DFT results

We ran r2SCAN on the (100) surface plane of Mg26CaSe27 [No. 225] and found that its γ_surf is 0.39 J/m².
We ran r2SCAN+rVV10 on PbFCl-type CaBrF [No. 129] and found that its V/N is 19.8 A^3/atom.
We ran r2SCAN on AlCoMn [No. 107] and found that its highest magnetic moment on any atom is 3.54 Bohr magnetons, its magnetization is 1.51 T, its abs((N_↑ − N_↓)/(N_↑ + N_↓)) at EF is 100 % and its ferromagnetic stabilization energy relative to the lowest competing magnetic order is 51 meV per magnetic atom.
When Cs6Ge2O7 [No. 14] is calculated with r2SCAN, the formation energy from the elements is -1.83 eV/atom.
When InY2Se [No. 194] is calculated with r2SCAN, the magnetization M is 0.00 μB per atom.
When Mo2Mg4O9 [No. 15] is calculated with HSE06 with spin-orbit coupling where it matters, at 300 K (remark: without spin-orbit coupling), the m*_DOS,e (HSE06) is 8.66 m_0.
We ran r2SCAN on La16Pd31PtB32C16 [I-42m] and found that its mass density is 8.04 g/cm3, its formation energy with respect to competing phases is 28 meV/atom, its E_coh per atom is 5.96 eV/atom and its total density of states (TDOS) at EF is 0.36 per eV per atom.
We ran PBEsol on the (10-11) surface plane of MgSc2O [No. 166] and found that its work function is 3.35 eV.